Calculated properties

Zr0.75Th0.25Ge2 (space group Cmcm, no. 63), disordered solid solution by r²SCAN => heat of mixing 50.2 meV per atom, Ω (regular solution model) 0.803 eV per shared site, calculated density 7.64 g/cm3, relative volume deviation from Vegard's law 0.8 %
Ti0.25Sn0.75S2 (space group Fd-3m, no. 227), disordered solid solution by r²SCAN => heat of mixing 34.1 meV per atom, Ω (regular solution model) 0.545 eV per shared site, calculated density 4.00 g/cm3, relative volume deviation from Vegard's law 0.9 %
ZnSn0.625Ge0.375As2 (space group I-42d, no. 122), disordered solid solution by r2SCAN+rVV10 => heat of mixing 6.4 meV per atom, Ω (regular solution model) 0.110 eV per shared site, calculated density 5.49 g/cm3, relative volume deviation from Vegard's law 0.1 %
La0.375Y0.625VO3 (space group P2_1/c, no. 14), disordered solid solution by r2SCAN+U => heat of mixing 17.8 meV per atom, Ω (regular solution model) 0.380 eV per shared site, net spin magnetic moment per atom 0.40 μB per atom, calculated density 5.89 g/cm3, relative volume deviation from Vegard's law 0.4 %
Mg0.733Ca0.267CN2 (space group R-3m, no. 166), disordered solid solution by r²SCAN => heat of mixing 17.3 meV per atom, Ω (regular solution model) 0.353 eV per shared site, calculated density 2.42 g/cm3, relative volume deviation from Vegard's law -0.2 %
SrSi0.875Ge0.125O3 (space group C2/c), random alloy by r²SCAN => heat of mixing 1.3 meV per atom, Ω (regular solution model) 0.060 eV per shared site, calculated density 3.74 g/cm3, relative volume deviation from Vegard's law 0.0 %
Fe0.25In0.75PO4 (space group Cmcm), random alloy by r2SCAN+U => heat of mixing 4.6 meV per atom, Ω (regular solution model) 0.147 eV per shared site, net spin magnetic moment per atom 0.00 μB per atom, calculated density 4.56 g/cm3, relative volume deviation from Vegard's law 0.1 %
Ba1.3Ca0.7CuO3 (space group Immm, no. 71), disordered solid solution by r²SCAN => heat of mixing 54.1 meV per atom, Ω (regular solution model) 0.713 eV per shared site, net spin magnetic moment per atom 0.00 μB per atom, calculated density 5.68 g/cm3, relative volume deviation from Vegard's law 1.2 %
Ti0.938Ir0.062O2 (space group Pbca, no. 61), disordered solid solution by r²SCAN => heat of mixing 13.5 meV per atom, Ω (regular solution model) 0.690 eV per shared site, calculated density 4.57 g/cm3, relative volume deviation from Vegard's law 0.1 %